At the r2SCAN meta-GGA level, Rb2H7P3O9 (P-1) shows a hole eff. mass (3° from a) of 9.4 m_e.

At the r²SCAN+rVV10 level, ordered Cs0.5Na0.5TlBr4 (I-4) shows a mh* (ab plane) of 3.0 m_e and an effective hole mass along the crystallographic c axis of 36 m_e.